Simulation summary

formula & symmetry & functional & mean Hf–neighbor distance (12 nearest neighbors) [Å] \\
\hline
Hf$_{3}$Si$_{8}$Ta$_{3}$Ti$_{2}$ & #25 & DFT (PBE) & 2.922 \\
B$_{4}$HfMg & #71 & DFT (PBE) & 2.512 \\